Simulation summary

* interstitial H near the interface of amorphous Al2O3 on bixbyite In2O3(001), 0.9 Å into the bixbyite In2O3 from interface 1, bonded to 1 O at charge +1, bonded to 1 Al + 1 In at charge -1: r²SCAN (remark: one site in one model; a metastable level in HSE06; the same calculation in HSE06 missed its lab check) 0/-1 transition level above the VBM of bixbyite In2O3 1.25 eV